Calculated properties

Q: What does HSE06 on r2SCAN geometries give for a Zn atom (bonded to 4 O; 3.02 Å from the defect) at an O vacancy with one H 2.1 Å away (charge -1; as H on metal; the missing O was bonded to 2 Ga and 1 Zn; the metals nearest to the vacant site are Ga at 1.4 Å, Ga at 1.4 Å, Zn at 1.9 Å, Ga at 3.8 Å and In at 3.8 Å) in low-density amorphous structure of InGaZnO<sub>4</sub> at 5.24 grams per cubic centimetre (remark: such values missed their lab check; a learned potential made the glass; metals trap two of the electrons, and in HSE06 such forms are almost never as stable as charge +1; the sign means little, as η is near 1)?
A: The nuclear quadrupole coupling constant C_Q of ⁶⁷Zn is 24.5 MHz.

Task: estimate the HSE06 ΔSCF on r2SCAN geometries result for an O atom (of a hydroxyl; neighbours In at 2.26 Å (which has 6 O), In at 2.28 Å (7 O), In at 2.39 Å (6 O), In at 2.54 Å (6 O); H at 0.981 Å; 0.98 Å from the defect) at interstitial H (charge +1; as a hydroxyl; nearest metals In at 2.6 Å, In at 2.7 Å, In at 2.7 Å, Ga at 2.8 Å and In at 3.0 Å) in amorphous indium gallium zinc oxide with an atomic ratio of In:Ga:Zn = 3:2:1 (remark: a learned potential made the glass; without the cell's charged background, about 0.2 eV higher per unit of positive charge).
Answer: ΔBE(O 1s) relative to the O mean in the defect-free film 1.20 eV

Task: estimate the CCSD(T)//ωB97X-D3(BJ) result for the gas-phase ion-pair formation e⁻ + BCl2(NHtBu) → BCl(NHtBu)⁺ + Cl⁻ + e⁻ (remark: not checked against measurements).
Answer: thermochemical threshold at 0 K 7.85 eV

Task: estimate the LAK on r2SCAN geometries result for a Zn atom (bonded to 3 O; 3.92 Å from the defect) at an O vacancy holding one H (charge +1; as H on metal; the missing O was bonded to 3 Ga; nearest metals Ga at 1.7 Å, Ga at 1.8 Å, Ga at 2.6 Å, Ga at 3.3 Å and Ga at 3.4 Å) in amorphous gallium-zinc oxide (5:1 Ga:Zn) (remark: such values missed their lab check; a learned potential made the glass; includes a lasting rearrangement of the glass).
Answer: nuclear quadrupole coupling constant C_Q of ⁶⁷Zn 35.0 MHz

Task: estimate the DD-PBE0 on HSE06 geometries result for the tantalum-vacancy pair (Ta<sub>Zr</sub>–V<sub>O</sub>) in monoclinic ZrO<sub>2</sub> (charge 0, spin 1/2, on the O site with 4 Zr at a mean 2.21 Å, about C1 symmetry, nucleus: Ta with 6 O at 2.03 to 2.22 Å, part of the defect and with the most spin) (remark: transition-metal guests' couplings missed their lab check; the orbital term is left out, and may be large; the isotropic part lacks core polarization).
Answer: axial component b of the ¹⁸¹Ta hyperfine tensor (A∥ = A<sub>iso</sub> + 2b) -54.2 MHz

Q: What does binary-encounter-Bethe (BEB) theory on G0W0 levels//ωB97X-D3(BJ) give for gaseous Pt(MeCp)Me2(NH2) (name: amidodimethyl(methylcyclopentadienyl)platinum) (remark: not checked against measurements)?
A: The 10 eV total electron ionisation (EI) cross-section is 1.01 Å², the 12 eV total electron ionisation (EI) cross-section is 2.68 Å², the 15 eV total electron ionisation (EI) cross-section is 6.33 Å², the 20 eV total electron ionisation (EI) cross-section is 13.5 Å², the 30 eV total electron ionisation (EI) cross-section is 23.5 Å² and the 50 eV total electron ionisation (EI) cross-section is 31.2 Å².

Q: What does r²SCAN give for Tm-doped m-HfO<sub>2</sub> (P21/c), 12.5 cat% Tm, with 3.12% compensating O vacancies (stress-free, one quasi-random Hf28Tm4O62 cell) (remark: not checked against measurements)?
A: The energy relative to the polar o-phase (Pca2_1) is -37.3 meV per formula unit.

Task: estimate the HSE06 on r2SCAN geometries result for an O atom (bonded to 3 Ga at 1.84 to 2.04 Å) in amorphous Ga<sub>2</sub>O<sub>3</sub> (a-Ga<sub>2</sub>O<sub>3</sub>) (defect-free, quenched sample 8) (remark: such values missed their lab check; a learned potential made the glass).
Answer: C_Q(¹⁷O) 5.82 MHz